First-principles data

Compound & Case & Theory & Remark & Result \\
\hline
Ge(111) surface covered with adsorbed hydrogen & reaction Si3H8(g) + H* → SiH3* + Si2H6(g) (exchange with a surface group; the two bonds swap partners) at a surface Ge atom, 1.25 nm² cell & transition-state theory on ωB97M-V//r²SCAN+rVV10 with a CCSD(T) cluster correction & not checked against measurements & log10 of the rate of crossing the barrier in s⁻¹ (from the gas at 1 Torr, per free site, 300 °C) -16.6; log10 of the rate of crossing the barrier in s⁻¹ (from the gas at 1 Torr, per free site, 400 °C) -13.9; log10 of the rate of crossing the barrier in s⁻¹ (from the gas at 1 Torr, per free site, 500 °C) -11.8; log10 of the rate constant of crossing the barrier in s⁻¹ (from the adsorbed state, 300 °C) -8.3; log10 of the rate constant of crossing the barrier in s⁻¹ (from the adsorbed state, 400 °C) -5.2; log10 of the rate constant of crossing the barrier in s⁻¹ (from the adsorbed state, 500 °C) -2.9 \\
amorphous SiO2 with 4.1×10¹⁴ F atoms/cm² & ligand transfer F* + SiCl2(CH3)2 → Cl* + SiFCl(CH3)2, which hands Cl to a top Si atom (originally bonded to 3 O and 1 F), 1.45 nm² cell & transition-state theory on HSE06-D3(BJ)//r²SCAN+rVV10 & r2SCAN+rVV10 missed its lab check on barriers; one patch of a glass that a learned potential made & log10 of the rate of crossing the barrier in s⁻¹ (from the gas at 1 Torr, per free site, 150 °C) -16.3; log10 of the rate of crossing the barrier in s⁻¹ (from the gas at 1 Torr, per free site, 250 °C) -13.2; log10 of the rate of crossing the barrier in s⁻¹ (from the gas at 1 Torr, per free site, 350 °C) -11.0; log10 of the rate constant of crossing the barrier in s⁻¹ (from the adsorbed state, 150 °C) -11.6; log10 of the rate constant of crossing the barrier in s⁻¹ (from the adsorbed state, 250 °C) -7.2; log10 of the rate constant of crossing the barrier in s⁻¹ (from the adsorbed state, 350 °C) -4.2 \\